Simulation summary

| formula | system | method | remark | ΔE‡ from the separately adsorbed reactants [eV] |
|---|---|---|---|---|
| the reaction cyclo[C(CHC)CHCHCHCHCH]* + O* → cyclo[C(CC)CHCHCHCHCH]* + OH* on Ru(10-15) | - | optB88-vdW//rev-vdW-DF2 | the same calculation in rev-vdW-DF2 missed its lab check | 1.76 |
| conversion of adsorbed CH3OH and adsorbed fluorine into adsorbed CH3O and adsorbed HF on Mo(111) | - | optB88-vdW//rev-vdW-DF2 | the same calculation in rev-vdW-DF2 missed its lab check; a lower minimum lies just before the saddle | 0.44 |
| surface reaction AlCl(ads) + H(ads) → Al(ads) + HCl(ads) on Rh(111) | - | optB88-vdW//rev-vdW-DF2 | the same calculation in rev-vdW-DF2 missed its lab check | 2.07 |
| reaction Ir(chd)* + O* → Ir* + cyclo[CH(O)CHCH2CH2CHCH]* on Ir(111) | chd: 1,3-cyclohexadiene | rev-vdW-DF2 | this method missed its lab check; the saddle is only one stage's, and another may be higher; a much lower path may exist; DFT didn't follow the whole path | 2.19 |
| reaction Ti(CH3CH(CH3)O)* + H* → Ti* + CH3CH(CH3)OH* on Al-terminated Al3Ti(110) | - | RPBE//rev-vdW-DF2 | only an estimate, as no saddle converged | 2.30 |